{"compound": "single In-for-Al substitution in the surface plane of RuAl(110) with mixed Al/Ru termination", "method": "r2SCAN+rVV10 on rescaled rev-vdW-DF2 geometries", "remark": "the same calculation in rev-vdW-DF2 missed its lab check on pure metals; the slab may have a lower magnetic state", "substitution energy (In taken from gaseous InH3 minus 3/2 H2, Al returned to solid Al) [eV]": -1.37, "segregation energy (from the like site 4.2 Å deep, negative if this site is favored) [eV]": -1.41}